{"formula": "Sc4La", "sg": "I4/m", "xc": "r2SCAN", "formation energy from the elements [eV per atom]": 0.09}
{"formula": "tetragonal RbNaCdTe2", "sg": "I-4m2, tetragonal", "xc": "mBEEF", "formation energy from the elements [eV per atom]": -0.95}
{"formula": "cubic TiIr2In", "sg": "Fm-3m, cubic", "xc": "GAM", "formation energy from the elements [eV per atom]": -0.44}
{"formula": "In2GaAl2As5", "sg": "R3m", "xc": "PET-MAD-S 1.6 (machine-learned potential)", "formation energy from the elements [eV per atom]": -0.46}